First-principles data

1. Co2Pd3Ni3 (space group Cm), Cu at the Pd position (Cu_Pd) (next to 4 Co, 5 Ni and 3 Pd), site fraction 1/9: PBEsol average DOS within approximately ±0.4 eV of the Fermi level 1.247 states/eV per atom, electron spin polarization in an energy window around E_F -62.42 %, net μ_spin per cell 18.88 μB, largest local magnetic moment (spin contribution) 1.854 μB
2. Ti3VC3 (space group Cmcm): HSE06 (remark: doubtful: it includes the strain energy of another functional's geometry) heat of formation -0.9 eV atom⁻¹
3. Mg2Rh5AlB2 (space group P4/mbm): HSE06 average DOS within approximately ±0.4 eV of the Fermi level 0.206 states/eV per atom, Voigt–Reuss–Hill shear modulus 109.5 GPa, E_Hill 278.2 GPa, c11 339.5 GPa, c12 136.9 GPa, c13 108.7 GPa
4. Zr3TaSe8, P at the Se position (P_Se) (site 4 of 4) in a sheet, doped with 6.25% phosphorus: r2SCAN work function Φ 5.1 eV